First-principles data

Q: What does DFT-PBEsol give for trigonal Be3MgS3Se in P3m1?
A: The elastic Debye temperature is 474.5 K.